Simulation summary

## GeSe2 glass, reaction Se-Se + CH3OH → Se-OCH3 + H-Se of one molecule with one Se-Se bond, representative site, Se–Se bond 2.35 Å, attacked Se bound to 1 Se and 1 Ge, leaving Se bound to 1 Se and 1 Ge at 100° to the bond
PBE0-D3(BJ) on r²SCAN+rVV10 geometries results
remark: the same calculation in r2SCAN+rVV10 missed its lab check on reaction energies; a learned potential made the glass
reaction energy (from the free gas and the empty glass, negative if favourable): 1.18 eV

## rutile GeO2 (P42/mnm) with Hf on 6.25% of the Ge sites (2.2×10²¹ cm⁻³), periodic array of neutral dopants, at the undoped r2SCAN lattice, no spin-orbit coupling
HSE06 on r²SCAN geometries results
remark: not checked against measurements
number of free carriers per dopant in the host's bands: 0.00
theoretical band gap of the undoped host: 3.719 eV
theoretical gap between the doped cell's filled and empty bands (at the sampled k-points): 4.032 eV

## layered hexagonal (held flat) AlN with Ca on 16.7% of the cation sites and Ti on 16.7% of the cation sites, clamped to the wurtzite phase's (0001) plane at +1% biaxial strain, one quasi-random Al32Ca8Ti8N48 cell
DFT (PBEsol) results
remark: not checked against measurements
lattice constant a: 3.287 Å
lattice constant c: 4.475 Å

## zircon (ZrSiO4), N–N complex (N(O)–N(O)), charge +1, spin 1/2, about C1 symmetry, nucleus: Zr with 6 O at 2.06 to 2.42 Å and 2 N at 2.16 to 2.25 Å, 2.16 Å from the atom with the most spin
hybrid DFT (HSE06) results
remark: a lower, rearranged state exists; the isotropic part is numerically unsure by about 3 MHz; the isotropic part lacks core polarization
isotropic ⁹¹Zr hyperfine coupling a: 8.65 MHz

## adsorbed H2O2 on hydroxylated bixbyite-type In2O3(111), 3.4 bridging OH/nm², non-dissociative adsorption, θ = 0.56 nm⁻²
RPBE-D3//r²SCAN+rVV10 results
remark: not checked against measurements
adsorption energy (negative if bound): -1.12 eV

## zinc-blende SiGe, Ag-for-Si substitution (Ag(Si)), alloy with ordered site occupancy, spin-only moment 2 μ_B at charge state -1, 1 μ_B at charge state -2
hybrid DFT (HSE06) results
remark: the spin is unsure
mass-weighted displacement ΔQ between the charge states (-1/-2): 1.97 amu^½ Å
largest displacement of an atom between the charge states (-1/-2): 0.09 Å

## the reaction Ir(acac)3* → Ir(CH3C(O)CC(CH3)O)(acac)2* + H* on Ir(111) precovered with 3.7 NH per nm², 1.61 nm² cell, acac: acetylacetonate
harmonic transition-state theory on optB88-vdW//rev-vdW-DF2 results
remark: the same calculation in rev-vdW-DF2 missed its lab check on clean surfaces' barriers; the layer has a lower arrangement that the search missed; the layer rearranges into a higher form than its reference, and a lower one may exist; the search may have missed a lower arrangement of the layer; may be too fast, as any rise to the separated fragments isn't counted
log10 of the forward rate constant in s⁻¹ (200 °C): 6.8
log10 of the forward rate constant in s⁻¹ (300 °C): 7.9
log10 of the forward rate constant in s⁻¹ (400 °C): 8.7

## Al(Me-amd)(C2H5)2 adsorbed on Al/Cu-terminated η2-CuAl(001) (axes b < c < a), Me-amd: N,N'-dimethylacetamidinate
detailed balance with unit sticking on rev-vdW-DF2 results
remark: this method missed its lab check on binding energies
log10 of the desorption rate constant in s⁻¹ (200 °C): 2.4
log10 of the desorption rate constant in s⁻¹ (300 °C): 5.8
log10 of the desorption rate constant in s⁻¹ (400 °C): 8.2